First-principles data

CoTeS (space group P3m1) by r2SCAN+rVV10 → zz component of the S electric-field-gradient tensor in its principal axis system 1.10 ×10²¹ V/m², sulfur electric field gradient (EFG) asymmetry parameter 0.00, absolute value of eQV_zz/h at the sulfur nucleus 1.85 MHz, highest nuclear quadrupole resonance frequency of sulfur 0.927 MHz
Li3Mn2US6 (space group C2/m) by DFT-r2SCAN → zz component of the Mn electric-field-gradient tensor in its principal axis system 0.60 ×10²¹ V/m², manganese electric field gradient (EFG) asymmetry parameter 0.11, absolute value of eQV_zz/h at the manganese nucleus 4.75 MHz, highest nuclear quadrupole resonance frequency of manganese 1.42 MHz
Sr4GaMoO8 (space group Cmmm) by r2SCAN+U → zz component of the Ga electric-field-gradient tensor in its principal axis system -4.90 ×10²¹ V/m², gallium electric field gradient (EFG) asymmetry parameter 0.03, absolute value of eQV_zz/h at the gallium nucleus 20.3 MHz, highest nuclear quadrupole resonance frequency of gallium 10.1 MHz, zz component of the Mo electric-field-gradient tensor in its principal axis system 13.2 ×10²¹ V/m², molybdenum electric field gradient (EFG) asymmetry parameter 0.63
La6CrSn2S14 (space group P1) by DFT-r2SCAN → zz component of the Cr electric-field-gradient tensor in its principal axis system -4.64 ×10²¹ V/m², chromium electric field gradient (EFG) asymmetry parameter 0.10, absolute value of eQV_zz/h at the chromium nucleus 16.8 MHz, highest nuclear quadrupole resonance frequency of chromium 8.42 MHz
Ba2IrPdIn4 (space group Amm2) by DFT-r2SCAN → zz component of the Pd electric-field-gradient tensor in its principal axis system 8.80 ×10²¹ V/m², palladium electric field gradient (EFG) asymmetry parameter 0.02, absolute value of eQV_zz/h at the palladium nucleus 140 MHz, highest nuclear quadrupole resonance frequency of palladium 42.1 MHz
SrAu3Sb2 (space group P-1) by r2SCAN+rVV10 → zz component of the Sr electric-field-gradient tensor in its principal axis system -1.71 ×10²¹ V/m², strontium electric field gradient (EFG) asymmetry parameter 0.35, absolute value of eQV_zz/h at the strontium nucleus 12.6 MHz, highest nuclear quadrupole resonance frequency of strontium 2.08 MHz
LiAc2TcO6 (space group P21/c) by DFT-r2SCAN → zz component of the Tc electric-field-gradient tensor in its principal axis system -11.1 ×10²¹ V/m², technetium electric field gradient (EFG) asymmetry parameter 0.11, absolute value of eQV_zz/h at the technetium nucleus 34.7 MHz, highest nuclear quadrupole resonance frequency of technetium 5.78 MHz
Mg3SnTe4 (space group P2/c) by r2SCAN+rVV10 → zz component of the Sn electric-field-gradient tensor in its principal axis system 0.98 ×10²¹ V/m², tin electric field gradient (EFG) asymmetry parameter 0.16